First-principles data

Compound & Case & Theory & Remark & Core-level Y 3d5/2 binding-energy shift (relative to the substrate's own line) [eV] & Initial-state part of the Y 3d5/2 shift (relative to the substrate's own line) [eV] & Final-state (screening) part of the Y 3d5/2 shift (relative to the substrate's own line) [eV] \\
\hline
pristine bixbyite-type Y$_{2}$O$_{3}$(111) & surface Y atom (bonded to 5 O, and to Cl of the adsorbate; 1.1 Å below the adsorbate-free surface's top heavy atom; Y-O 2.17 to 2.55 Å, Y-adsorbate Cl 2.91 Å) beside reacted HfCl4 (split into Cl3Hf (on O and Y) and Cl (on Y)), coverage 0.52 per nm² & r²SCAN ΔSCF on r²SCAN+rVV10 geometries & its lab check passed, but had no case like this; other products may be lower; less sure for a transition metal in a compound & 0.74 & 0.72 & 0.02 \\